First-principles data

Calculations on a Cu dopant on a Rh site (Cu_Rh) in Al5 Co4 Rh1 in No. 123 (site fraction 1/4) with r2SCAN yield an energy of substitution of 1.91 eV.
With PET-MAD-S 1.6 (machine-learned potential), we obtain for a K dopant on a Ra site (K_Ra) in Hf1 O3 Ra1 in No. 221 (site fraction 1/8) an energy of substitution of 0.44 eV.
Calculations on a Cl dopant on a Se site (Cl_Se) (next to 6 Sn) in Se3 Sn2 Sr1 in No. 164 (site fraction 1/12) with MACE-MPA-0 (machine-learned potential) yield an energy of substitution of -0.48 eV.
With r2SCAN-L, we obtain for a Hf dopant on a Zr site (Hf_Zr) in N1 Zn1 Zr2 in No. 166 (site fraction 1/14) (remark: doubtful: it includes the strain energy of another functional's geometry) an energy of substitution of -0.01 eV.
Calculations on a Pb dopant on a Ge site (Pb_Ge) (site 1 of 3) in Co6 Ge4 Hf1 Si2 in No. 149 (site fraction 1/12) with LDA (remark: doubtful: it includes the strain energy of another functional's geometry) yield an energy of substitution of 2.97 eV.
With PET-OMat-S (machine-learned potential), we obtain for Pt substituting for Ni (next to 1 Co and 11 Ni) in CoNi8 in I4/mmm (1 in 24) an energy of substitution of -0.19 eV.
Calculations on a W dopant on a Mo site (W_Mo) in C4 Mo1 Si2 Ta1 in No. 156 (site fraction 1/4) with MACE-MPA-0 (machine-learned potential) yield an energy of substitution of 0.03 eV.
With r2SCAN+rVV10, we obtain for a F dopant on an O site (F_O) (site 1 of 7) in O7 Ta2 Th1 in No. 12 (site fraction 1/28) (remark: doubtful: it includes the strain energy of another functional's geometry) an energy of substitution of 0.95 eV.
Calculations on Lu substituting for Mg in MgAl2O4 spinel in Fd-3m (1 in 8) with r2SCAN (remark: doubtful) yield an energy of substitution of 2.85 eV.
With HSE06, we obtain for a Cu dopant on a Ni site (Cu_Ni) in Al1 Ni2 V1 in No. 123 (site fraction 1/16) an energy of substitution of 0.82 eV.
With PBEsol, we obtain for a Cd dopant on a Zn site (Cd_Zn) in wurtzite-stannite Ag₂ZnGeS₄ (site fraction 1/4) an energy of substitution of 0.31 eV.
Calculations on a Te dopant on a P site (Te_P) in As1 Mo1 P1 in No. 12 (site fraction 1/12) with PBEsol yield an energy of substitution of 1.79 eV.